Computed values

[LDA] Zr2PdAl3 (#166), point defect Ti_Zr, on 1 of 8 sublattice sites: substitution energy E_sub = 0.52 eV
[MS-PBEl] LaH2I (#164), two-dimensional crystal, thickness of 2 layers: CBM depth below vacuum = 3.56 eV
[PBEsol] SrCaCu2As2 (#164): density of states N(E) averaged over approximately E_F ± 0.4 eV = 0.192 states/eV per atom
[r2SCAN] In2PBi (I-42d), (110) surface, 6.7 Å film: CBM depth below vacuum = 4.30 eV
[HISS] Ag4Al3 (Cm): calculated E_gap = 0.00 eV
[HSE06] (10-10)-oriented FeCo5 surface (#164), 6.8 Å slab: calculated E_gap = 0.00 eV
[PBEsol] La2PtSe (P63/mmc), (11-20) surface, 6.2 Å film: valence band maximum below the vacuum level = 2.90 eV
[PBEsol] CsLiCd3O4 (#8): atomic volume = 15.7 Å³ per atom
[r2SCAN] Zr5NbC5 (#12), point defect Hf_Zr (site 1 of 3), on 1 of 15 sublattice sites: lattice constant a = 10.40 Å, b-axis lattice constant = 4.663 Å, lattice constant c = 6.599 Å, doped-site bond distance d_avg, averaged over the 4 nearest neighbours = 2.308 Å, per-atom volume change ΔV/V_0 = -0.255 %
[OFR2] Hf3ZrSe3Te5 (#156), neutral point defect Hf_i, relative to the pure elements, supercell of 48 atoms (remark: doubtful: it includes the strain energy of another functional's geometry): defect formation enthalpy ΔH_f = -0.35 eV
[r2SCAN] HfTiAu8Zn6 (Cmmm): atomic volume = 16.3 Å³ per atom
[PBEsol] Hf3Zr3Ti2N8 (Cm), neutral N vacancy (next to 2 Ti and 4 Zr), 48-atom cell: density of states N(E) averaged over approximately E_F ± 0.4 eV = 0.367 states/eV per atom
[r2SCAN] LaAu2Zn2 (#139): lattice constant a = 4.153 Å, lattice constant c = 12.10 Å
[r2SCAN] (0001)-oriented Rh2NiAl4 surface (#166), 13.3 Å slab: density of states N(E) averaged over approximately E_F ± 0.2 eV = 0.333 states/eV per atom
[r2SCAN] NaLaSe2 (#166), neutral point defect V_Se, relative to the pure elements, supercell of 52 atoms (remark: doubtful: the run may have ended in a false, metastable or unconverged electronic or spin state): defect formation enthalpy ΔH_f = 5.02 eV
[r2SCAN] (100)-oriented PbTe2 surface (#140), 10.3 Å slab (remark: doubtful: the gap is so narrow that the bands may be crossed or inverted): calculated E_gap = 0.04 eV
[LDA] β-As2Te3 (R-3m), Cr substituting for Te (3-fold site), 1 in 21 (remark: doubtful: the moment doesn't fit the electron count, so bands are partly filled on this k-mesh): net spin magnetization integrated over the cell = 3.231 Bohr magnetons, maximum site-projected spin moment = 2.912 Bohr magnetons
[PET-OMAD-S (machine-learned potential)] Hf3ZrS7Te (#6), neutral point defect Zr_Hf (next to 4 S), relative to the pure elements, supercell of 24 atoms (remark: doubtful: it includes the strain energy of another functional's geometry): defect formation enthalpy ΔH_f = -0.03 eV
[r2SCAN+rVV10] ScNiF5 (#15), neutral point defect He_i, relative to the pure elements, supercell of 28 atoms (remark: not the ground state; doubtful: it includes the strain energy of another functional's geometry): defect formation enthalpy ΔH_f = 0.34 eV
[PBEsol] LiDySe2 (#166): magnetic moment = 1.25 μB per atom
[r2SCAN] BaCu3O4 (#65), point defect Te_Cu (site 2 of 2), on 1 of 12 sublattice sites (remark: doubtful: the moment doesn't fit the electron count, so bands are partly filled on this k-mesh): net spin magnetization integrated over the cell = 3.926 Bohr magnetons, maximum site-projected spin moment = 0.579 Bohr magnetons
[MACE-MPA-0 (machine-learned potential)] HfTiS4 (#74): atomic volume = 21.7 Å³ per atom
[MS-PBEl] Ta3Mo5C4N4 (#8): density of states N(E) averaged over approximately E_F ± 0.4 eV = 0.312 states/eV per atom
[HSE06] Mo2AsS2 (#11): density of states N(E) averaged over approximately E_F ± 0.2 eV = 0.230 states/eV per atom
[LDA] WRu3Ge4 (#146): calculated E_gap = 0.00 eV
[r2SCAN] La2AsSb, thin (110)-oriented layer, ≈9-Å-thick layer, film plane {100} in the underlying cubic frame, outermost La exchanged for Sc: work function = 4.60 eV
[LDA] Y3AsP2O12 (#21) (remark: doubtful: it includes the strain energy of another functional's geometry): formation energy from the elements = -2.91 eV/atom
[r2SCAN+D3(BJ)] Sn2S3Se (#156), point defect P_S (site 1 of 3), on 1 of 12 sublattice sites: calculated widest gap in the density of states around E_F = 0.700 eV, calculated E_gap (HOMO-LUMO) = 0.000 eV
[HISS] (110)-oriented MgRuNiGa surface (#216), 6.3 Å slab: density of states N(E) averaged over approximately E_F ± 0.2 eV = 0.466 states/eV per atom
[r2SCAN] MgCd2STeSe (#15): effective mass of electrons = 0.33 m0
[r2SCAN+SOC] LaRuIn (#157), neutral point defect V_Ru (next to 3 In and 6 La), calculated in a cell of 27 atoms: density of states N(E) averaged over approximately E_F ± 0.4 eV = 0.754 states/eV per atom
[PBEsol] CoCu3Al6 (#156): density of states N(E) averaged over approximately E_F ± 0.4 eV = 0.205 states/eV per atom